DFT results

crystal & space group & theory & softest optical mode frequency at q = 0 (negative if unstable) [cm-1] \\
\hline
FeCoPdCu intermetallic & Pmmm, no. 47 & PET-OMat-S (machine-learned potential) & 130.2 \\
half-Heusler LiInSn & F-43m & PET-OMAD-S (machine-learned potential) & 148.1 \\
InGaNAs & R3m & PET-OMat-S (machine-learned potential) & 68.21 \\
Na$_2$BaNI & P4/mmm, no. 123 & PET-OMat-S (machine-learned potential) & 47.27 \\